Computed values

YTi2N3 in I4/mmm, +1% biaxial strain in the (001) plane by TM (remark: doubtful: the average over energy may be far from the value at the Fermi level itself, and can even change the other way) -> density of states within about 0.2 eV of the Fermi level 0.406 states/eV per atom
GdCo2Ge2 in I4/mmm by PBEsol+U (remark: not the ground state) -> density of states within about 0.2 eV of the Fermi level 0.685 states/eV per atom, spin polarisation near the Fermi level 12.81 %, largest spin moment on one atom 7.076 μB
Pb2TeSe6 in No. 12 by r2SCAN+rVV10 -> density of states within about 0.2 eV of the Fermi level 0.177 states/eV per atom
MoRu6Co3 in P3m1, +3% biaxial strain in the (10-10) plane by r2SCAN (remark: doubtful: the cells may differ in a second way, such as a distortion that only some of them made, so their differences needn't come from the stated change) -> density of states within about 0.2 eV of the Fermi level 0.878 states/eV per atom, spin polarisation near the Fermi level -20.30 %, largest spin moment on one atom 2.082 μB
Co4Ir3 in No. 44 by HSE06 (remark: not the ground state) -> density of states within about 0.2 eV of the Fermi level 0.499 states/eV per atom, spin polarisation near the Fermi level -14.45 %, largest spin moment on one atom 2.244 μB
RuGeO4 in No. 65 by WC (remark: doubtful: the average over energy may be far from the value at the Fermi level itself, and can even change the other way) -> density of states within about 0.2 eV of the Fermi level 0.584 states/eV per atom
Ta3Co in Cmcm by PBEsol -> density of states within about 0.2 eV of the Fermi level 1.055 states/eV per atom, shear modulus (Hill average) 54.42 GPa, Young's modulus (Hill average) 150.3 GPa, Poisson's ratio (Hill average) 0.381, longitudinal speed of sound in a polycrystal 4.229 km/s, transverse speed of sound in a polycrystal 1.853 km/s
Au3Cu2 in P-3m1, +3.6% uniaxial strain along [11-20], other dimensions held by BEEF-vdW -> density of states within about 0.2 eV of the Fermi level 0.334 states/eV per atom, uniaxial stress, positive in tension 4.081 GPa